Task: estimate the optB88-vdW result for the (110) surface of Ti2NbRh3 [P4/mmm] (8.2 Å film) (remark: doubtful: it includes the strain energy of another functional's geometry).
Answer: surface energy γ 2.11 J/m²

Task: estimate the r²SCAN+SOC result for a (0 0 1)-oriented surface of Nb<sub>2</sub>B<sub>3</sub> [Cmcm] (4.7 Å film) (remark: doubtful).
Answer: average DOS within approximately ±0.2 eV of the Fermi level 0.405 states/eV per atom

Q: What does DFT-HSE06 give for a sheet of Hf3ZrS2Se6?
A: The electron affinity χ is 4.86 eV.

Task: estimate the DFT-r2SCAN result for Rb2Li2Zn2TeS3 [C2].
Answer: RbLiZnTe<sub>2</sub>–RbLiZnS<sub>2</sub> mixing energy (I-4m2 endmembers as reference) 25.41 meV per atom

Task: estimate the DFT-PBEsol result for a film, in (001) orientation, of CrCaO<sub>3</sub> (about 8 Å thick, with Se for the outermost O).
Answer: magnetic moment per atom 0.53 μB/atom

Q: What does DFT-PBEsol give for a (1 0 0)-oriented surface of Pt<sub>2</sub>FeV [Pmmn] (6.4 Å film) (remark: doubtful)?
A: The magnetic moment per atom is 0.47 μB/atom.

Q: What does r²SCAN+rVV10 give for Sn<sub>2</sub>Sb<sub>2</sub>STe<sub>4</sub> [P-3m1]?
A: The lattice parameter a is 4.286 Å and the unit-cell parameter c is 17.32 Å.

Q: What does mBEEF give for a V<sub>Ir</sub><sup>×</sup> center (site 1 of 2) in Ir<sub>3</sub>Cr [Pmmn] (32-atom cell, Cr-rich) (remark: doubtful: it includes the strain energy of another functional's geometry)?
A: The energy of formation is 1.51 eV.

Q: What does r²SCAN+SOC give for a Cu<sub>Zn</sub> center (site 2 of 2) in BiZn<sub>3</sub>Pd<sub>12</sub> [P4/mmm] (1 in 6) (remark: doubtful: it includes the strain energy of another functional's geometry)?
A: The ΔE<sub>sub</sub> is 1.08 eV.

Task: estimate the DFT-PBEsol result for a (0 1 0)-oriented surface of Na<sub>5</sub>RbAs<sub>2</sub> [Immm] (13.4 Å film).
Answer: ionization potential 2.61 eV

Q: What does DFT-HSE06 give for NiPdCo<sub>2</sub>Te<sub>6</sub> [R3]?
A: The average DOS within approximately ±0.4 eV of the Fermi level is 0.465 states/eV per atom.

Task: estimate the DFT-PBEsol result for Ag<sub>2</sub>BeSiTe<sub>2</sub>Se<sub>2</sub> [C2].
Answer: enthalpy of formation -0.23 eV atom⁻¹

Task: estimate the r²SCAN+D3(BJ) result for a Sb<sub>Te</sub> center (3-fold site) in rhombohedral dibismuth tritelluride [R-3m] (1 in 21).
Answer: ΔE<sub>sub</sub> 1.07 eV

Q: What does WC give for a freestanding sheet of aluminium monoselenide?
A: The ionization potential is 5.29 eV.

Task: estimate the DFT (LDA) result for a freestanding sheet of SnHf<sub>3</sub>S<sub>8</sub> [P2/m] (2 layers).
Answer: direction-averaged hole mass m<sub>h</sub> (harmonic mean) 0.314 m_e

Task: estimate the vdW-DF3-opt2 result for a C<sub>i</sub><sup>×</sup> center in Zn<sub>5</sub>Au<sub>2</sub>Ca [Immm] (24-atom cell, from the pure elements) (remark: doubtful: it includes the strain energy of another functional's geometry).
Answer: energy of formation 2.55 eV